First-principles data

When missing oxygen atom in a low-density amorphous InGaZnO₄ network of 5.24 g/cm³ (168-atom sample no. 7) is calculated with r²SCAN + transition-state theory (remark: a learned potential made the glass; not checked against measurements; corrected for the glass's own relaxation; a lower path may be missing), the log10 of the defect's diffusivity in cm²/s (charge +2, at 100 °C) is -20.3, the log10 of the defect's diffusivity in cm²/s (charge +2, at 200 °C) is -16.1, the log10 of the defect's diffusivity in cm²/s (charge +2, at 300 °C) is -13.3 and the log10 of the defect's diffusivity in cm²/s (charge +2, at 400 °C) is -11.4.

When V_O in a-Ga-Zn-O (Ga:Zn = 2:1) (168-atom sample no. 1) is calculated with HISS + transition-state theory with r²SCAN prefactors (remark: a learned potential made the glass; not checked against measurements), the log10 of the defect's diffusivity in cm²/s (charge +2, at 100 °C) is -32.3, the log10 of the defect's diffusivity in cm²/s (charge +2, at 200 °C) is -25.8, the log10 of the defect's diffusivity in cm²/s (charge +2, at 300 °C) is -21.5 and the log10 of the defect's diffusivity in cm²/s (charge +2, at 400 °C) is -18.5.

When an O vacancy in amorphous Ga2O3 (180-atom sample no. 3) is calculated with r²SCAN + transition-state theory (remark: a learned potential made the glass; not checked against measurements), the log10 of the defect's diffusivity in cm²/s (charge +2, at 100 °C) is -22.6, the log10 of the defect's diffusivity in cm²/s (charge +2, at 200 °C) is -18.3, the log10 of the defect's diffusivity in cm²/s (charge +2, at 300 °C) is -15.5 and the log10 of the defect's diffusivity in cm²/s (charge +2, at 400 °C) is -13.5.

When H at an interstitial site in amorphous Ga-Zn oxide (Ga:Zn = 1:5 at. ratio) (150-atom sample no. 3) is calculated with HSE06 (relaxed in HSE06) + transition-state theory with r²SCAN prefactors (remark: a learned potential made the glass; the activation energy is too high, to judge by measurements), the log10 of the defect's diffusivity in cm²/s (at 100 °C, Fermi level at the conduction band minimum, with trapping at charge -1) is -14.6, the log10 of the defect's diffusivity in cm²/s (at 200 °C, Fermi level at the conduction band minimum, with trapping at charge -1) is -11.7, the log10 of the defect's diffusivity in cm²/s (at 300 °C, Fermi level at the conduction band minimum, with trapping at charge -1) is -10.0 and the log10 of the defect's diffusivity in cm²/s (at 400 °C, Fermi level at the conduction band minimum, with trapping at charge -1) is -8.8.

When vacant O site in amorphous In–Ga–Zn oxide (In:Ga:Zn = 2:3:1) (174-atom sample no. 4) is calculated with HSE06 + transition-state theory with r²SCAN prefactors (remark: a learned potential made the glass; not checked against measurements; corrected for the glass's own relaxation), the log10 of the defect's diffusivity in cm²/s (at 100 °C, Fermi level at the conduction band minimum, with trapping at charge 0) is -17.1, the log10 of the defect's diffusivity in cm²/s (at 200 °C, Fermi level at the conduction band minimum, with trapping at charge 0) is -13.7, the log10 of the defect's diffusivity in cm²/s (at 300 °C, Fermi level at the conduction band minimum, with trapping at charge 0) is -11.4 and the log10 of the defect's diffusivity in cm²/s (at 400 °C, Fermi level at the conduction band minimum, with trapping at charge 0) is -9.8.

We ran HSE06 + transition-state theory with r²SCAN prefactors on H at an interstitial site in amorphous In-Ga oxide (In:Ga = 3:1 at. ratio) (180-atom sample no. 4) (remark: a learned potential made the glass; the activation energy is too high, to judge by measurements) and found that its log10 of the defect's diffusivity in cm²/s (charge +1, at 100 °C) is -15.2, its log10 of the defect's diffusivity in cm²/s (charge +1, at 200 °C) is -12.5, its log10 of the defect's diffusivity in cm²/s (charge +1, at 300 °C) is -10.7 and its log10 of the defect's diffusivity in cm²/s (charge +1, at 400 °C) is -9.4.

We ran r²SCAN + transition-state theory on vacant O site in amorphous In–Ga–Zn oxide (In:Ga:Zn = 3:2:1) (174-atom sample no. 6) (remark: a learned potential made the glass; not checked against measurements) and found that its log10 of the defect's diffusivity in cm²/s (at 100 °C, Fermi level at the conduction band minimum, with trapping at charge 0) is -16.9, its log10 of the defect's diffusivity in cm²/s (at 200 °C, Fermi level at the conduction band minimum, with trapping at charge 0) is -13.4, its log10 of the defect's diffusivity in cm²/s (at 300 °C, Fermi level at the conduction band minimum, with trapping at charge 0) is -11.1 and its log10 of the defect's diffusivity in cm²/s (at 400 °C, Fermi level at the conduction band minimum, with trapping at charge 0) is -9.5.

We ran HSE06 (relaxed in HSE06) + transition-state theory with r²SCAN prefactors on V_O in a-Ga-Zn-O (Ga:Zn = 5:1) (174-atom sample no. 3) (remark: a learned potential made the glass; not checked against measurements; corrected for the glass's own relaxation) and found that its log10 of the defect's diffusivity in cm²/s (charge +2, at 100 °C) is -22.1, its log10 of the defect's diffusivity in cm²/s (charge +2, at 200 °C) is -17.7, its log10 of the defect's diffusivity in cm²/s (charge +2, at 300 °C) is -14.9 and its log10 of the defect's diffusivity in cm²/s (charge +2, at 400 °C) is -12.9.

We ran HSE06 (relaxed in HSE06) + transition-state theory with r²SCAN prefactors on H at an interstitial site in amorphous In-Ga oxide (In:Ga = 1:5 at. ratio) (180-atom sample no. 7) (remark: a learned potential made the glass; the activation energy is too high, to judge by measurements) and found that its log10 of the defect's diffusivity in cm²/s (charge +1, at 100 °C) is -18.7, its log10 of the defect's diffusivity in cm²/s (charge +1, at 200 °C) is -15.0, its log10 of the defect's diffusivity in cm²/s (charge +1, at 300 °C) is -12.5 and its log10 of the defect's diffusivity in cm²/s (charge +1, at 400 °C) is -10.8.

We ran r²SCAN + transition-state theory on vacant O site in amorphous In–Ga–Zn oxide (In:Ga:Zn = 5:1:3) (mean over samples) (remark: a learned potential made the glass; not checked against measurements) and found that its log10 of the defect's diffusivity in cm²/s (charge +2, at 100 °C) is -19.7, its log10 of the defect's diffusivity in cm²/s (charge +2, at 200 °C) is -15.9, its log10 of the defect's diffusivity in cm²/s (charge +2, at 300 °C) is -13.4 and its log10 of the defect's diffusivity in cm²/s (charge +2, at 400 °C) is -11.7.

We ran HSE06 (relaxed in HSE06) + transition-state theory with r²SCAN prefactors on an O vacancy in amorphous In-Ga-Zn oxide (In:Ga:Zn = 1:2:1) (171-atom sample no. 8) (remark: a learned potential made the glass; not checked against measurements; the highest saddle's energy is only estimated; corrected for the glass's own relaxation) and found that its log10 of the defect's diffusivity in cm²/s (at 100 °C, Fermi level at the conduction band minimum, with trapping at charge 0) is -21.1, its log10 of the defect's diffusivity in cm²/s (at 200 °C, Fermi level at the conduction band minimum, with trapping at charge 0) is -16.7, its log10 of the defect's diffusivity in cm²/s (at 300 °C, Fermi level at the conduction band minimum, with trapping at charge 0) is -13.8 and its log10 of the defect's diffusivity in cm²/s (at 400 °C, Fermi level at the conduction band minimum, with trapping at charge 0) is -11.8.

When H at an interstitial site in amorphous Ga-Zn oxide (Ga:Zn = 1:2 at. ratio) (156-atom sample no. 6) is calculated with HSE06 (relaxed in HSE06) + transition-state theory with r²SCAN prefactors (remark: a learned potential made the glass; the activation energy is too high, to judge by measurements; a lower path may be missing), the log10 of the defect's diffusivity in cm²/s (charge +1, at 100 °C) is -17.2, the log10 of the defect's diffusivity in cm²/s (charge +1, at 200 °C) is -13.6, the log10 of the defect's diffusivity in cm²/s (charge +1, at 300 °C) is -11.3 and the log10 of the defect's diffusivity in cm²/s (charge +1, at 400 °C) is -9.7.

We ran HISS + transition-state theory with r²SCAN prefactors on an O vacancy in amorphous In-Ga oxide (In:Ga = 1:2) (180-atom sample no. 3) (remark: a learned potential made the glass; not checked against measurements; the highest saddle's energy is only estimated) and found that its log10 of the defect's diffusivity in cm²/s (charge +2, at 100 °C) is -15.4, its log10 of the defect's diffusivity in cm²/s (charge +2, at 200 °C) is -12.4, its log10 of the defect's diffusivity in cm²/s (charge +2, at 300 °C) is -10.4 and its log10 of the defect's diffusivity in cm²/s (charge +2, at 400 °C) is -9.0.

When H at an interstitial site in amorphous In-Zn oxide (In:Zn = 1:3 at. ratio) (153-atom sample no. 1) is calculated with HSE06 (relaxed in HSE06) + transition-state theory with r²SCAN prefactors (remark: a learned potential made the glass; the activation energy is too high, to judge by measurements), the log10 of the defect's diffusivity in cm²/s (charge +1, at 100 °C) is -16.7, the log10 of the defect's diffusivity in cm²/s (charge +1, at 200 °C) is -13.4, the log10 of the defect's diffusivity in cm²/s (charge +1, at 300 °C) is -11.3 and the log10 of the defect's diffusivity in cm²/s (charge +1, at 400 °C) is -9.9.

We ran HSE06 (relaxed in HSE06) + transition-state theory with r²SCAN prefactors on H interstitial in amorphous In-Ga-Zn-O (In:Ga:Zn = 1:4:1) (174-atom sample no. 8) (remark: a learned potential made the glass; the activation energy is too high, to judge by measurements) and found that its log10 of the defect's diffusivity in cm²/s (at 100 °C, Fermi level at the conduction band minimum, with trapping at charge -1) is -20.0, its log10 of the defect's diffusivity in cm²/s (at 200 °C, Fermi level at the conduction band minimum, with trapping at charge -1) is -15.8, its log10 of the defect's diffusivity in cm²/s (at 300 °C, Fermi level at the conduction band minimum, with trapping at charge -1) is -13.1 and its log10 of the defect's diffusivity in cm²/s (at 400 °C, Fermi level at the conduction band minimum, with trapping at charge -1) is -11.2.

We ran DD-PBE0 + transition-state theory with r²SCAN prefactors on V_O in a-Ga-Zn-O (Ga:Zn = 1:1) (162-atom sample no. 6) (remark: a learned potential made the glass; not checked against measurements) and found that its log10 of the defect's diffusivity in cm²/s (at 100 °C, Fermi level at the conduction band minimum, with trapping at charge 0) is -46.7, its log10 of the defect's diffusivity in cm²/s (at 200 °C, Fermi level at the conduction band minimum, with trapping at charge 0) is -37.1, its log10 of the defect's diffusivity in cm²/s (at 300 °C, Fermi level at the conduction band minimum, with trapping at charge 0) is -30.8 and its log10 of the defect's diffusivity in cm²/s (at 400 °C, Fermi level at the conduction band minimum, with trapping at charge 0) is -26.4.

When interstitial H in amorphous In-Ga-Zn oxide (In:Ga:Zn = 2:1:2) (mean over samples) is calculated with DD-PBE0 + transition-state theory with r²SCAN prefactors (remark: a learned potential made the glass; the activation energy is too high, to judge by measurements), the log10 of the defect's diffusivity in cm²/s (at 100 °C, Fermi level at the conduction band minimum, with trapping at charge -1) is -18.6, the log10 of the defect's diffusivity in cm²/s (at 200 °C, Fermi level at the conduction band minimum, with trapping at charge -1) is -14.9, the log10 of the defect's diffusivity in cm²/s (at 300 °C, Fermi level at the conduction band minimum, with trapping at charge -1) is -12.6 and the log10 of the defect's diffusivity in cm²/s (at 400 °C, Fermi level at the conduction band minimum, with trapping at charge -1) is -10.9.

We ran r²SCAN + transition-state theory on an O vacancy in amorphous In-Ga-Zn oxide (In:Ga:Zn = 1:3:6) (154-atom sample no. 5) (remark: a learned potential made the glass; not checked against measurements) and found that its log10 of the defect's diffusivity in cm²/s (charge +2, at 100 °C) is -22.7, its log10 of the defect's diffusivity in cm²/s (charge +2, at 200 °C) is -18.1, its log10 of the defect's diffusivity in cm²/s (charge +2, at 300 °C) is -15.1 and its log10 of the defect's diffusivity in cm²/s (charge +2, at 400 °C) is -13.1.

We ran HSE06 (relaxed in HSE06) + transition-state theory with r²SCAN prefactors on vacant O site in amorphous In–Ga–Zn oxide (In:Ga:Zn = 4:2:3) (168-atom sample no. 2) (remark: a learned potential made the glass; not checked against measurements) and found that its log10 of the defect's diffusivity in cm²/s (at 100 °C, Fermi level at the conduction band minimum, with trapping at charge 0) is -16.9, its log10 of the defect's diffusivity in cm²/s (at 200 °C, Fermi level at the conduction band minimum, with trapping at charge 0) is -13.6, its log10 of the defect's diffusivity in cm²/s (at 300 °C, Fermi level at the conduction band minimum, with trapping at charge 0) is -11.4 and its log10 of the defect's diffusivity in cm²/s (at 400 °C, Fermi level at the conduction band minimum, with trapping at charge 0) is -9.8.

When an O vacancy in amorphous In-Ga-Zn oxide (In:Ga:Zn = 1:3:2) (168-atom sample no. 2) is calculated with DD-PBE0 + transition-state theory with r²SCAN prefactors (remark: a learned potential made the glass; not checked against measurements), the log10 of the defect's diffusivity in cm²/s (at 100 °C, Fermi level at the conduction band minimum, with trapping at charge 0) is -39.1, the log10 of the defect's diffusivity in cm²/s (at 200 °C, Fermi level at the conduction band minimum, with trapping at charge 0) is -30.9, the log10 of the defect's diffusivity in cm²/s (at 300 °C, Fermi level at the conduction band minimum, with trapping at charge 0) is -25.6 and the log10 of the defect's diffusivity in cm²/s (at 400 °C, Fermi level at the conduction band minimum, with trapping at charge 0) is -21.8.

When H interstitial in amorphous In-Ga-Zn-O (In:Ga:Zn = 1:1:4) (156-atom sample no. 5) is calculated with HISS + transition-state theory with r²SCAN prefactors (remark: a learned potential made the glass; the activation energy is too high, to judge by measurements), the log10 of the defect's diffusivity in cm²/s (charge +1, at 100 °C) is -20.9, the log10 of the defect's diffusivity in cm²/s (charge +1, at 200 °C) is -16.5, the log10 of the defect's diffusivity in cm²/s (charge +1, at 300 °C) is -13.6 and the log10 of the defect's diffusivity in cm²/s (charge +1, at 400 °C) is -11.6.

We ran HISS + transition-state theory with r²SCAN prefactors on H interstitial in amorphous In-Ga-Zn-O (In:Ga:Zn = 1:1:2) (162-atom sample no. 6) (remark: a learned potential made the glass; the activation energy is too high, to judge by measurements) and found that its log10 of the defect's diffusivity in cm²/s (charge +1, at 100 °C) is -18.5, its log10 of the defect's diffusivity in cm²/s (charge +1, at 200 °C) is -14.8, its log10 of the defect's diffusivity in cm²/s (charge +1, at 300 °C) is -12.5 and its log10 of the defect's diffusivity in cm²/s (charge +1, at 400 °C) is -10.8.

We ran HSE06 + transition-state theory with r²SCAN prefactors on an O vacancy in amorphous In-Zn oxide (In:Zn = 1:1) (162-atom sample no. 1) (remark: a learned potential made the glass; not checked against measurements; corrected for the glass's own relaxation) and found that its log10 of the defect's diffusivity in cm²/s (charge +2, at 100 °C) is -16.3, its log10 of the defect's diffusivity in cm²/s (charge +2, at 200 °C) is -13.2, its log10 of the defect's diffusivity in cm²/s (charge +2, at 300 °C) is -11.2 and its log10 of the defect's diffusivity in cm²/s (charge +2, at 400 °C) is -9.8.

When H at an interstitial site in amorphous In-Zn oxide (In:Zn = 2:1 at. ratio) (mean over samples) is calculated with r²SCAN + transition-state theory (remark: a learned potential made the glass; the activation energy is too high, to judge by measurements), the log10 of the defect's diffusivity in cm²/s (at 100 °C, Fermi level at the conduction band minimum, with trapping at charge -1) is -18.6, the log10 of the defect's diffusivity in cm²/s (at 200 °C, Fermi level at the conduction band minimum, with trapping at charge -1) is -15.0, the log10 of the defect's diffusivity in cm²/s (at 300 °C, Fermi level at the conduction band minimum, with trapping at charge -1) is -12.6 and the log10 of the defect's diffusivity in cm²/s (at 400 °C, Fermi level at the conduction band minimum, with trapping at charge -1) is -11.0.

We ran HSE06 + transition-state theory with r²SCAN prefactors on interstitial H in amorphous In-Ga-Zn oxide (In:Ga:Zn = 5:1:6) (162-atom sample no. 2) (remark: a learned potential made the glass; the activation energy is too high, to judge by measurements) and found that its log10 of the defect's diffusivity in cm²/s (charge +1, at 100 °C) is -14.2, its log10 of the defect's diffusivity in cm²/s (charge +1, at 200 °C) is -11.7, its log10 of the defect's diffusivity in cm²/s (charge +1, at 300 °C) is -10.1 and its log10 of the defect's diffusivity in cm²/s (charge +1, at 400 °C) is -9.0.